WC run on Pt5GaP in P4/mmm finished: density of states within about 0.2 eV of the Fermi energy = 0.155 states/eV per atom
GGA-PBEsol run on MoNiAs in P-62m, No. 189 finished: isotropic shear modulus μ (Hill approximation) = 88.51 GPa, isotropic Young's modulus in the Voigt–Reuss–Hill (VRH) scheme = 235.6 GPa, c11 = 348.2 GPa, c12 = 181.2 GPa, c13 = 176.0 GPa, c33 = 324.9 GPa
HSE run on InGa2AlSb4 in P-42m, -1% biaxial strain in the (001) plane (remark: without LO-TO splitting) finished: top zone-centre optical mode = 319 cm-1
r2SCAN50 run on Sr4SbTe2Cl in I4/mmm, No. 139, ε_biax = +2.4% in the (100) plane finished: calculated direct band gap = 3.922 eV
LDA run on AgAlSeS in I212121, No. 24 finished: me* = 0.17 m_e
HSE run on CuNb2Sb3 in P-4m2, No. 115 finished: cell volume per atom = 19.5 Å³/atom
GGA-PBEsol run on Mg2CdSc6Zn3 in Cmmm, No. 65 finished: cell volume per atom = 20.0 Å³/atom
MACE-MPA-0 (machine-learned potential) run on Mg6RuIn2 in P-62m, No. 189 finished: bulk elastic modulus = 45 GPa
HSE run on Al5P3Sb2 in R3m, No. 160 finished: calculated direct band gap = 1.194 eV, hole conductivity effective mass (directional harmonic mean) = 0.294 m_e
rVV10 run on Ti3Se4Te2 in P3m1 finished: lowest zone-centre optic mode frequency (negative when imaginary) = 21.39 cm-1
HSE run on CaFe2Al3 in P4/mmm, No. 123, under +1.12% shear between [110] and [001] (remark: without LO-TO splitting) finished: top zone-centre optical mode = 346 cm-1
GGA-PBEsol run on GeSi5 in Cmc21 finished: calculated band gap = 0.33 eV